First-principles data

Compound  Symmetry  System  Theory  Remark  Result
Ca2Ta2O7  Fd-3m  P substituting for O (next to 2 Ta), 1 in 28  PBEsol  -  substitutional energy 8.1 eV
TiPd3Zn2  P4/mmm  neutral Ti-on-Zn antisite defect, 24-atom host supercell, chemical potentials taken from the elemental phases  r2SCAN  -  defect formation enthalpy ΔHf 0.1 eV
Ti3Ni4  R-3  Si incorporated on the Ti sublattice, 1/12 substitution  HSE06  -  D(E) averaged from about 0.4 eV below to about 0.4 eV above EF 0.453 states/eV per atom
(100) Ni2SeTe2 surface  P-1  10.9 Å thick film  PET-OMat-S (machine-learned potential)  doubtful: the cells may differ in a second way, such as a distortion that only some of them made, so their differences needn't come from the stated change  surface formation energy 0.2 J m⁻²